DFT results

According to DFT-r2SCAN, copper-site cobalt (Co<sub>Cu</sub>) (site 1 of 2) in Cu<sub>2</sub>SbTe<sub>3</sub> (No. 9) (1 of 12 replaced) has a DOS within ~0.4 eV of E<sub>F</sub> of 0.457 states/eV per atom.